With PBEsol, we obtain for a (112̄0)-oriented surface of MoW₂N₃ (P6̄m2, hexagonal) (5.7 Å slab) an electronic DOS in a window of about ±0.2 eV centered on the Fermi energy of 0.403 states/eV per atom.
Calculations on the neutral S vacancy (V(S)) (next to 2 Bi and 1 Sb) in a sheet of BiSb₃S₃Te₃ (20-atom supercell, referenced to the pure elements) with PBEsol yield a formation energy E_f of 1.49 eV.
Calculations on a (101)-oriented surface of tetrataenite (FeNi) (8.2 Å slab) with PBE yield an electronic DOS in a window of about ±0.2 eV centered on the Fermi energy of 0.924 states/eV per atom, a near-E_F spin polarization of -64.90 % and a highest spin moment of any atom of 2.828 μB.
With PBE, we obtain for a (112̄0)-oriented surface of NbTaC₂ (P6̄m2, hexagonal) (9.1 Å slab) (remark: doubtful: it includes the strain energy of another functional's geometry) a specific surface energy of 2.51 J m⁻².
With PET-MAD-S 1.6 (machine-learned potential), we obtain for the neutral S vacancy (V(S)) in HgCdSSe (Pmm2, orthorhombic) (32-atom supercell, referenced to the pure elements) a formation energy E_f of 1.99 eV.
With r2SCAN+rVV10, we obtain for a (112̄0)-oriented surface of AlGaSb₂ (P3m1, trigonal) (6.6 Å slab) an ionization potential of 5.22 eV.
Calculations on a nanosheet of Ga₄In₂Se₃S₃ with PBEsol yield a mean nearest-neighbour distance of 2.414 Å, a vertical distance between the top and bottom atoms of 4.972 Å, a unit-cell parameter a of 3.748 Å, a unit-cell parameter b of 19.49 Å, an average distance from In to its 4 nearest neighbors of 2.551 Å and an average distance from Ga to its 4 nearest neighbors of 2.454 Å.
With LDA, we obtain for a nanosheet of SnCuO₂ (P4mm, tetragonal) (layer count 1) (remark: doubtful) a workfunction of 5.41 eV.
Calculations on Al₂NiCo (Pmc2₁, orthorhombic) with PET-OMat-S (machine-learned potential) (remark: without LO-TO splitting) yield a highest optical phonon frequency at Γ of 404 1/cm.
With SevenNet-l3i5 (machine-learned potential), we obtain for a (111)-oriented surface of Cu₂Ni (Fm3̄m, cubic) (9.3 Å slab) a specific surface energy of 1.07 J m⁻².
With PBE, we obtain for Cd₅MgTe₅Se (Cm, monoclinic) a m_h* (harmonic average over directions) of 0.220 m0 and an energy of mixing ΔE_mix (reference states: Cd₆Te₅Se and Mg₆Te₅Se, both in space group P31m) of -0.677 meV per atom.
Calculations on neutral interstitial F (Fᵢ) in SnGeO₄ (Cmmm, orthorhombic) (24-atom supercell, referenced to the pure elements) with PBEsol yield a formation energy E_f of 1.41 eV.
Calculations on InSc₂N₃ (I4/mmm, tetragonal) with PET-OMat-S+D3(BJ) (machine-learned potential) yield a K_0 of 189 GPa.
Calculations on the (010) surface of Sn3SiGe2C6 (Cm) (15.3 Å film) with r2SCAN yield a computed E_gap of 0.64 eV.
With PBEsol, we obtain for a (112̄0)-oriented surface of AlGaN₂ (R3̄m, rhombohedral) (5.9 Å slab) a conduction band minimum below the vacuum level of 4.62 eV.
With PBEsol, we obtain for CSi₃ (R3m, rhombohedral) (remark: doubtful) an electronic DOS in a window of about ±0.4 eV centered on the Fermi energy of 0.207 states/eV per atom.